First-principles data

Calculations on [Cu(H3SiO4)2]- (solvent: water) (linear, singlet, ligand bound by 2 O, protonated at O ×6; ligand, in any protonation state: silicate) with ωB97M-V/SMD//B3LYP-D4 with no outer waters yield an IAO partial charge of Cu of 0.71 e, a mean IAO partial charge per coordinated H3SiO4 of -0.85 e and a most positive IAO partial charge among the hydrogen atoms of 0.422 e.